First-principles data

formula; space group; theory; result; expt.
cubic SnPtMg2; F-43m, #216; DFT-r2SCAN; "crystallographic density Dx 8.24 g/cm³; E_coh per atom 3.47 eV per atom; density of states at the Fermi level 0.266 per eV per atom"; -
cubic Cr2HgS4; Fd-3m, #227; DFT-r2SCAN; "crystallographic density Dx 5.27 g/cm³; ΔE vs. competing phases -39 meV atom⁻¹; E_coh per atom 3.60 eV per atom"; density = 5.32 g/cm³ (spinel)
hexagonal Hf5BSb3; P63/mcm, #193; DFT-r2SCAN; "crystallographic density Dx 12.09 g/cm³; ΔE vs. competing phases -10 meV atom⁻¹; E_coh per atom 5.75 eV per atom; density of states at the Fermi level 0.29 per eV per atom"; -
monoclinic PtSi7O16; C2, #5; DFT-r2SCAN; "crystallographic density Dx 2.98 g/cm³; ΔE vs. competing phases 151 meV atom⁻¹; E_coh per atom 6.06 eV per atom"; -